Computed values

When the band of the Ge-H stretch of GeH bonded to three Ge (one mode per cell) at the reacting site after the step S-H* + MoO2Cl2 → S-MoO2Cl* + HCl on Ge(100)-2×1 saturated with one SH and one H per dimer (SH groups aligned on one side of the row) (simulation cell of 1.3 nm²) is calculated with r²SCAN+rVV10 (remark: the product may have lower forms), the mean length of the stretching bonds is 1.538 Å and the Cartesian force constant between the bond's two atoms (along the bond) is 15.3 eV/Å².
When the band of the Si-Si stretch of SiH bonded to two Cl and Si (mixed with the motion of the slab's own bonds; symmetric Si-Cl stretch of Cl bonded to Si; one mode per cell) at the reacting site after the step SiHCl3(g) → SiHCl2* + Cl* (at the two atoms of one dimer (bare Si and bare Si)) on Si (001) (2×1 phase, Cl-capped elsewhere) (simulation cell of 2.4 nm²) is calculated with rev-vdW-DF2 (remark: the product may have lower forms), the mean length of the stretching bonds is 2.377 Å.